DFT results

Calculations on orthorhombic ordered Mg0.8Hg0.2Se0.4Te0.6 (Imm2) with MACE-MPA-0 (machine-learned potential) yield a mean atomic volume of 31.9 Å^3/atom. Calculations on Au2SnSSe2 (Cmc21) with PET-MAD-S 1.6 (machine-learned potential) (remark: doubtful: it relaxed to a cell whose proportions differ from the given one's by over 8%) yield a mean atomic volume of 29.7 Å^3/atom.